Computed values

According to LAK on r2SCAN geometries, a Zn atom (bonded to 4 O at 1.94 to 2.05 Å) in low-density a-InGaZnO4 (ρ = 5.24 g/cm³) (quenched sample no. 1, free of defects) (remark: such values missed their lab check; a learned potential made the glass) has a quadrupole coupling C_Q of ⁶⁷Zn of 20.9 MHz.